r²SCAN+rVV10 run on α-cristobalite SiO2(101) with 4.9 single silanols per nm², etch step (*O)2(*S)SiF + HF(g) → (*O)2SiF2 + *SH (HF breaking the Si-S back bond; S in place of one of the site's O neighbours), 1.63 nm² cell (remark: charges from the smooth valence density) finished: QTAIM charge of the reacting Si atom in the transition state = 3.17 e, QTAIM charge of the reacting S atom in the transition state = -1.12 e, QTAIM charge of the reacting F atom in the transition state = -0.78 e, QTAIM charge of the reacting H atom in the transition state = 0.48 e